{"formula": "NbAuAl(112̄0) surface", "sg": "P6̄m2", "case": "d_slab = 13.1 Å", "xc": "DFT-LDA", "remark": "doubtful: it includes the strain energy of another functional's geometry", "surface formation energy [J m⁻²]": 2.0}
{"formula": "IrSbTe(001) surface", "sg": "P2₁3", "case": "d_slab = 9.6 Å", "xc": "DFT-LDA", "surface formation energy [J m⁻²]": 1.4}